Ga in place of one Co atom 0.2 Å below the Al/Co-terminated CoAl(110) surface by rev-vdW-DF2 => height of Ga above the clean surface's top atoms 0.48 Å, displacement of Ga from the lattice site 0.69 Å, distance from Ga to the nearest Al 2.62 Å, distance from Ga to the nearest Co 2.75 Å, Bader charge of Ga -0.55 e, largest displacement of a host atom 0.17 Å
Ga_Cu in Cu(100) (site depth 3.6 Å) by rev-vdW-DF2 => height of Ga above the clean surface's top atoms -3.52 Å, displacement of Ga from the lattice site 0.03 Å, distance from Ga to the nearest Cu 2.56 Å, Bader charge of Ga 0.26 e, largest displacement of a host atom 0.06 Å
Ga_Ti in Al3Ti(110) (Al-terminated, site depth 1.3 Å), gallium relaxes away from the ideal site by rev-vdW-DF2 => height of Ga above the clean surface's top atoms -0.29 Å, displacement of Ga from the lattice site 0.96 Å, distance from Ga to the nearest Al 2.75 Å, Bader charge of Ga -0.73 e, largest displacement of a host atom 0.25 Å
Ga-substituted tetragonal WSi2(112) (Si-terminated, one Si → Ga, site depth 4.4 Å) by rev-vdW-DF2 => height of Ga above the clean surface's top atoms -4.38 Å, displacement of Ga from the lattice site 0.04 Å, distance from Ga to the nearest Si 2.62 Å, distance from Ga to the nearest W 2.64 Å, Bader charge of Ga 0.12 e, largest displacement of a host atom 0.24 Å
γ-TiAl(110) slab with one Ga-for-Al substitution in the top atomic layer of its Al-terminated surface, indices given with respect to the four-atom unit cell by rev-vdW-DF2 => height of Ga above the clean surface's top atoms -0.07 Å, displacement of Ga from the lattice site 0.07 Å, distance from Ga to the nearest Al 2.70 Å, distance from Ga to the nearest Ti 2.75 Å, Bader charge of Ga -0.91 e, largest displacement of a host atom 0.03 Å
Ga_Ir in the outermost atomic layer of Ir(111) by rev-vdW-DF2 => height of Ga above the clean surface's top atoms 0.23 Å, displacement of Ga from the lattice site 0.23 Å, distance from Ga to the nearest Ir 2.77 Å, Bader charge of Ga 0.59 e, largest displacement of a host atom 0.03 Å
Ga_Al in Al(111) (site depth 4.7 Å) by rev-vdW-DF2 => height of Ga above the clean surface's top atoms -4.68 Å, displacement of Ga from the lattice site 0.02 Å, distance from Ga to the nearest Al 2.84 Å, Bader charge of Ga -0.68 e, largest displacement of a host atom 0.02 Å
Ga in place of one Si atom 4.5 Å below the Si-terminated hexagonal MoSi2(10-11) surface by rev-vdW-DF2 => height of Ga above the clean surface's top atoms -4.53 Å, displacement of Ga from the lattice site 0.01 Å, distance from Ga to the nearest Si 2.57 Å, distance from Ga to the nearest Mo 2.61 Å, Bader charge of Ga 0.06 e, largest displacement of a host atom 0.07 Å